Simulation summary

Σ9 (552)/(-1-12)[1-10] asymmetric tilt grain boundary in CsCl-type RuAl | RPBE (remark: not checked against measurements) | γGB: 1.567 J/m2
the Σ5 (001) twist grain boundary in rock-salt TiN | RPBE (remark: not checked against measurements) | γGB: 1.972 J/m2